Simulation summary

| Formula | Space group | Functional | Result |
|---|---|---|---|
| Y5Fe2Te2 | Cmcm | r2SCAN | highest magnetic moment on any atom 2.37 μ_B; saturation magnetization 0.00 T; absolute value of the spin polarization at E$_F$ 0.00 %; ferromagnetic stabilization energy relative to the lowest competing magnetic order -11 meV per magnetic atom |
| AgAl$_3$Sb$_2$Te$_2$(001) surface | P-4m2 | r2SCAN | surface energy 0.26 J/m^2 |
| rock-salt magnesium sulfide | Fm-3m | r²SCAN+rVV10, averaged at 300 K | average hole effective mass 1.00 m_e |
| ReCu$_3$Si$_8$P$_{12}$ | P1 | r2SCAN | magnetic moment 0.00 μB/atom |
| chalcopyrite TlCuS$_2$ | - | HSE06 with spin-orbit coupling | calculated energy band gap 0.14 eV |
| BaZn$_2$O$_3$ | Cmc2$_1$ | HSEsol | magnetic moment 0.00 μB/atom |
| HfMnAs(013) surface | Pnma | r2SCAN | workfunction 3.85 eV |
| CuAlSeS(011) surface | I2$_1$2$_1$2$_1$ | r²SCAN+rVV10 | surface energy 0.70 J/m^2 |